Calculated properties

With vdW-DF2, we obtain for BaAuCu (space group P-6m2, No. 187) (remark: without LO-TO splitting) an ω_max(Γ) of 111 cm-1.